[LAK on r2SCAN geometries] amorphous Ga-Zn oxide (Ga:Zn = 1:1), O atom (bonded to 2 Ga and 2 Zn at 1.87 to 2.10 Å), defect-free, quenched sample 2 (remark: such values missed their lab check; a learned potential made the glass): ¹⁷O QCC (C_Q) = 2.88 MHz
[LAK on r2SCAN geometries] a-InGaZnO4 model prepared by cooling at 3 K/ps, O atom (bonded to 3 In and 1 Zn; 3.43 Å from the defect) at an O vacancy (charge +2; the missing O was bonded to 1 In and 2 Ga; nearest metals Ga at 2.2 Å, In at 2.5 Å, Ga at 2.7 Å, Ga at 3.2 Å and In at 3.7 Å) (remark: such values missed their lab check; a learned potential made the glass; includes a lasting rearrangement of the glass; the sign means little, as η is near 1): ¹⁷O QCC (C_Q) = -2.44 MHz
[HSE06 on r2SCAN geometries] amorphous indium gallium zinc oxide with an atomic ratio of In:Ga:Zn = 1:3:6, O atom (bonded to 1 Ga and 2 Zn; 3.93 Å from the defect) at an O vacancy holding one H (charge -1; as H on metal; the missing O was bonded to 1 Ga and 2 Zn; nearest metals Ga at 1.5 Å, Zn at 1.7 Å, Zn at 1.8 Å, Zn at 2.7 Å and Ga at 3.3 Å) (remark: such values missed their lab check; a learned potential made the glass; metals trap two of the electrons, and in HSE06 such forms are almost never as stable as charge +1): ¹⁷O QCC (C_Q) = 5.80 MHz
[LAK on r2SCAN geometries] a-InGaO (In:Ga = 1:1), O atom (neighbours Ga at 1.93 Å (which has 5 O), In at 2.18 Å (6 O), In at 2.19 Å (7 O), In at 2.36 Å (6 O); 2.48 Å from the defect) at interstitial H (charge -1; as H on metal; nearest metals Ga at 1.7 Å, In at 2.0 Å, Ga at 2.7 Å, In at 3.3 Å and In at 3.3 Å) (remark: such values missed their lab check; a learned potential made the glass; usually not the lowest form at this charge; the sign means little, as η is near 1): ¹⁷O QCC (C_Q) = 1.56 MHz, asymmetry parameter of the nuclear quadrupole interaction = 0.94
[r2SCAN] amorphous indium gallium zinc oxide with an atomic ratio of In:Ga:Zn = 5:1:3, O atom (bonded to 1 In and 3 Zn; 3.72 Å from the defect) at an O vacancy (charge +2; the missing O was bonded to 2 In, 1 Ga and 1 Zn; nearest metals In at 2.3 Å, In at 2.3 Å, Zn at 2.5 Å, Ga at 2.9 Å and In at 3.3 Å) (remark: such values missed their lab check; a learned potential made the glass; the structure isn't a minimum in HSE06; includes a lasting rearrangement of the glass): ¹⁷O QCC (C_Q) = 3.01 MHz, asymmetry parameter of the nuclear quadrupole interaction = 0.45
[r2SCAN] amorphous indium gallium zinc oxide with an atomic ratio of In:Ga:Zn = 3:1:2, O atom (bonded to 2 In, 1 Ga and 1 Zn; 3.36 Å from the defect) at interstitial H (charge +1; as a hydroxyl; nearest metals Zn at 2.3 Å, Zn at 2.3 Å, Zn at 2.5 Å, In at 2.6 Å and In at 2.7 Å) (remark: such values missed their lab check; a learned potential made the glass): ¹⁷O QCC (C_Q) = -1.75 MHz, asymmetry parameter of the nuclear quadrupole interaction = 0.06
[LAK on r2SCAN geometries] a-InZnO (In:Zn = 1:1), O atom (bonded to 4 In; 2.75 Å from the defect) at interstitial H (charge -1; as H on metal; nearest metals In at 1.8 Å, Zn at 1.9 Å, In at 2.5 Å, In at 2.8 Å and Zn at 2.8 Å) (remark: such values missed their lab check; a learned potential made the glass; usually not the lowest form at this charge): ¹⁷O QCC (C_Q) = -2.09 MHz
[r2SCAN] a-InGaO (In:Ga = 3:1), O atom (bonded to 3 In and 1 Ga; 3.78 Å from the defect) at an O vacancy holding two H (charge +2; as one H on metal and a hydroxyl; the missing O was bonded to 3 In; nearest metals In at 1.8 Å, In at 2.2 Å, In at 2.3 Å, In at 3.7 Å and In at 3.7 Å) (remark: such values missed their lab check; a learned potential made the glass): ¹⁷O QCC (C_Q) = 2.49 MHz, asymmetry parameter of the nuclear quadrupole interaction = 0.20
[r2SCAN] amorphous indium gallium zinc oxide with an atomic ratio of In:Ga:Zn = 1:1:4, O atom (bonded to 2 In and 1 Zn at 1.90 to 2.07 Å), sample 2, generated by quenching, no defect introduced (remark: such values missed their lab check; a learned potential made the glass): ¹⁷O QCC (C_Q) = 4.51 MHz, asymmetry parameter of the nuclear quadrupole interaction = 0.29
[r2SCAN] amorphous indium gallium zinc oxide with an atomic ratio of In:Ga:Zn = 3:1:1, O atom (bonded to 3 In and 1 Zn; 3.96 Å from the defect) at an O vacancy holding one H (charge +1; as H on metal; the missing O was bonded to 1 In and 3 Zn; nearest metals Zn at 2.0 Å, Zn at 2.1 Å, Zn at 2.4 Å, In at 2.5 Å and In at 3.0 Å) (remark: such values missed their lab check; a learned potential made the glass): ¹⁷O QCC (C_Q) = -2.32 MHz, asymmetry parameter of the nuclear quadrupole interaction = 0.40
[r2SCAN with semicore states] amorphous In-Ga-Zn oxide (In:Ga:Zn = 2:1:3), O atom (bonded to 1 In and 3 Zn at 1.95 to 2.27 Å), defect-free, quenched sample 1 (remark: such values missed their lab check; a learned potential made the glass): ¹⁷O QCC (C_Q) = 5.02 MHz
[HSE06 on r2SCAN geometries] amorphous indium gallium zinc oxide with an atomic ratio of In:Ga:Zn = 1:4:1, O atom (bonded to 2 In and 2 Ga; 2.92 Å from the defect) at interstitial H (charge -1; as a hydroxyl; nearest metals Ga at 2.6 Å, In at 2.7 Å, In at 2.8 Å, In at 2.9 Å and Zn at 2.9 Å) (remark: such values missed their lab check; a learned potential made the glass; metals trap two of the electrons, and in HSE06 such forms are almost never as stable as charge +1; includes a lasting rearrangement of the glass): ¹⁷O QCC (C_Q) = -3.31 MHz
[HSE06 on r2SCAN geometries] amorphous indium gallium zinc oxide with an atomic ratio of In:Ga:Zn = 5:1:6, O atom (bonded to 4 Zn at 1.91 to 2.34 Å), sample 1, generated by quenching, no defect introduced (remark: such values missed their lab check; a learned potential made the glass): ¹⁷O QCC (C_Q) = 4.79 MHz
[HSE06 on r2SCAN geometries] amorphous indium gallium zinc oxide with an atomic ratio of In:Ga:Zn = 3:2:1, O atom (bonded to 1 In, 1 Ga and 1 Zn; 2.72 Å from the defect) at an O vacancy holding one H (charge -1; as H on metal; the missing O was bonded to 2 In and 1 Zn; nearest metals In at 2.0 Å, Zn at 2.3 Å, In at 2.5 Å, Ga at 2.8 Å and Ga at 3.4 Å) (remark: such values missed their lab check; a learned potential made the glass; it may ionize in a larger cell; metals trap two of the electrons, and in HSE06 such forms are almost never as stable as charge +1): ¹⁷O QCC (C_Q) = 4.73 MHz
[LAK on r2SCAN geometries] amorphous In-Ga-Zn oxide (In:Ga:Zn = 1:2:1), O atom (bonded to 1 In, 1 Ga and 1 Zn; 3.55 Å from the defect) at an O vacancy holding one H (charge -1; as H on metal; the missing O was bonded to 1 In, 2 Ga and 1 Zn; nearest metals Ga at 1.6 Å, In at 1.8 Å, Ga at 2.1 Å, Zn at 2.6 Å and Zn at 3.6 Å) (remark: such values missed their lab check; a learned potential made the glass; metals trap two of the electrons, and in HSE06 such forms are almost never as stable as charge +1; the sign means little, as η is near 1): ¹⁷O QCC (C_Q) = -3.97 MHz
[r2SCAN] amorphous In-Ga-Zn oxide (In:Ga:Zn = 2:3:1), O atom (bonded to 3 Ga; 2.83 Å from the defect) at an O vacancy holding one H (charge -1; as H on metal; the missing O was bonded to 1 In, 2 Ga and 1 Zn; nearest metals Zn at 1.5 Å, Ga at 1.8 Å, Ga at 2.1 Å, Zn at 2.6 Å and In at 3.6 Å) (remark: such values missed their lab check; a learned potential made the glass; metals trap two of the electrons, and in HSE06 such forms are almost never as stable as charge +1): ¹⁷O QCC (C_Q) = 5.11 MHz, asymmetry parameter of the nuclear quadrupole interaction = 0.78
[r2SCAN] amorphous indium gallium zinc oxide with an atomic ratio of In:Ga:Zn = 2:1:2, O atom (bonded to 2 In, 1 Ga and 1 Zn; 2.30 Å from the defect) at an O vacancy (charge +2; the missing O was bonded to 2 In, 1 Ga and 1 Zn; nearest metals Zn at 1.9 Å, Ga at 2.0 Å, In at 2.4 Å, In at 2.6 Å and Ga at 3.3 Å) (remark: such values missed their lab check; a learned potential made the glass): ¹⁷O QCC (C_Q) = -2.56 MHz, asymmetry parameter of the nuclear quadrupole interaction = 0.77
[r2SCAN] amorphous indium gallium zinc oxide with an atomic ratio of In:Ga:Zn = 4:2:3, O atom (bonded to 3 In and 1 Zn; 3.96 Å from the defect) at an O vacancy (charge +2; the missing O was bonded to 2 In, 1 Ga and 1 Zn; nearest metals Zn at 2.0 Å, In at 2.2 Å, Ga at 2.3 Å, In at 2.6 Å and Zn at 3.1 Å) (remark: such values missed their lab check; a learned potential made the glass): ¹⁷O QCC (C_Q) = -3.74 MHz, asymmetry parameter of the nuclear quadrupole interaction = 0.20
[HSE06 on r2SCAN geometries] amorphous indium gallium zinc oxide with an atomic ratio of In:Ga:Zn = 4:1:1, O atom (bonded to 3 In at 2.04 to 2.17 Å), sample 3, generated by quenching, no defect introduced (remark: such values missed their lab check; a learned potential made the glass; the sign means little, as η is near 1): ¹⁷O QCC (C_Q) = -4.38 MHz
[LAK on r2SCAN geometries] amorphous In-Ga-Zn oxide (In:Ga:Zn = 2:1:1), O atom (bonded to 2 In and 1 Ga; 1.89 Å from the defect) at an O vacancy (charge +2; the missing O was bonded to 1 In, 1 Ga and 2 Zn; nearest metals Zn at 1.9 Å, Ga at 2.0 Å, In at 2.0 Å, Zn at 2.7 Å and Zn at 3.7 Å) (remark: such values missed their lab check; a learned potential made the glass; includes a lasting rearrangement of the glass): ¹⁷O QCC (C_Q) = 5.53 MHz
[LAK on r2SCAN geometries] amorphous In-Ga oxide (In:Ga = 1:2), O atom (bonded to 2 In and 2 Ga at 1.83 to 2.24 Å), defect-free, quenched sample 2 (remark: such values missed their lab check; a learned potential made the glass): ¹⁷O QCC (C_Q) = -2.41 MHz
[LAK on r2SCAN geometries] a-GaZnO (Ga:Zn = 1:2), O atom (bonded to 4 Zn; 2.78 Å from the defect) at an O vacancy holding one H (charge -1; as H on metal; the missing O was bonded to 1 Ga and 3 Zn; nearest metals Zn at 1.5 Å, Zn at 1.6 Å, Zn at 1.8 Å, Zn at 2.0 Å and Zn at 3.3 Å) (remark: such values missed their lab check; a learned potential made the glass; metals trap two of the electrons, and in HSE06 such forms are almost never as stable as charge +1): ¹⁷O QCC (C_Q) = 2.93 MHz
[r2SCAN] a-InZnO (In:Zn = 1:5), O atom (neighbours Zn at 1.84 Å (which has 3 O), Zn at 1.96 Å (4 O), Zn at 1.99 Å (3 O), Zn at 2.03 Å (4 O); 1.88 Å from the defect) at an O vacancy (charge 0; the missing O was bonded to 1 In and 4 Zn; nearest metals Zn at 1.7 Å, Zn at 1.7 Å, In at 2.3 Å, Zn at 2.3 Å and Zn at 2.4 Å) (remark: such values missed their lab check; a learned potential made the glass; it may ionize in a larger cell): ¹⁷O QCC (C_Q) = -2.71 MHz, asymmetry parameter of the nuclear quadrupole interaction = 0.44
[LAK on r2SCAN geometries] amorphous indium gallium zinc oxide with an atomic ratio of In:Ga:Zn = 1:1:2, O atom (bonded to 2 Ga and 1 Zn; 3.75 Å from the defect) at an O vacancy holding one H (charge -1; as H on metal; the missing O was bonded to 2 Ga and 1 Zn; nearest metals Ga at 1.6 Å, Zn at 2.0 Å, In at 3.0 Å, Zn at 3.2 Å and Zn at 3.4 Å) (remark: such values missed their lab check; a learned potential made the glass; it may ionize in a larger cell; metals trap two of the electrons, and in HSE06 such forms are almost never as stable as charge +1; includes a lasting rearrangement of the glass; the sign means little, as η is near 1): ¹⁷O QCC (C_Q) = 4.89 MHz